Calculated properties

According to PBE+D3(BJ), TiMoS4 (P-6m2) has a heat of formation of -1.12 eV/atom. According to GGA-PBEsol, orthorhombic NiGe (Pnma) has a mean density of states in a window of roughly ±0.2 eV centred on E_F of 0.329 states/eV per atom.